Formula & Case & Theory & Remark & Result \\
\hline
SiO₂ (amorphous, surface OH: 4.1 nm⁻²) & band of the Si-Cl stretch of Cl bonded to Si (mixed with the skeletal bend at Si bonded to two C, Cl and O; one mode per cell) at the reacting site after the step O-H* + SiMe3Cl → O-SiMe2Cl* + CH4, A_cell = 1.5 nm² & rev-vdW-DF2 & one small patch, and a learned potential made the glass; the product may have lower forms & mean length of the bonds involved in the stretch 2.114 angstrom \\
amorphous Si3N4 with 4.3 NH2 and 4.3 NH per nm² & band of the N-H stretch of weakly hydrogen-bonded NH bonded to two Si (one mode per cell), 1.2 nm² cell & GGA-PBEsol & one small patch, and a learned potential made the glass & mean length of the bonds involved in the stretch 1.028 angstrom \\
Si(110) covered with hydrogen except at the reacting site & band of the Si-H stretch of SiH bonded to three Si (2 modes per cell) at the reacting site after the step Si2H6(g) → SiH3* + SiH3* (at two bonded surface atoms (bare Ge and bare Ge)), A_cell = 1.3 nm² & GGA-PBEsol & the product may have lower forms & mean length of the bonds involved in the stretch 1.508 angstrom \\
germanium (100)-(2×1) surface with one OH group and one hydrogen atom per dimer and the groups lined up on one side of the row & band of the O-H stretch of OH bonded to Ge (4 modes per cell), A_cell = 1.3 nm² & r2SCAN+rVV10 & - & mean length of the bonds involved in the stretch 0.965 angstrom; Cartesian interatomic force constant along the bond 48.8 eV/Å² \\
hydroxylated α-Al₂O₃(0001) surface with 15.3 bridging OH groups per nm² & band of the O-H stretch of hydrogen-bonded OH bonded to two Al (one mode per cell) at the reacting site after the step O-H* + MoOCl4 → O-MoOCl3* + HCl, A_cell = 1.4 nm² & r2SCAN+rVV10 & the product may have lower forms & mean length of the bonds involved in the stretch 0.962 angstrom; Cartesian interatomic force constant along the bond 47.2 eV/Å²; d(H···O) 1.94 angstrom \\
Si₀.₅Ge₀.₅(100)-(2×1):H (one H bonded to each dimer atom) & band of the symmetric Si-C stretch of CH3 bonded to Si (one mode per cell) at the reacting site after the step Si-H* + SiMe3(NMe2) → Si-SiMe3* + HNMe2, A_cell = 1.2 nm² & GGA-PBEsol & one random arrangement of the alloy; the product may have lower forms & mean length of the bonds involved in the stretch 1.877 angstrom \\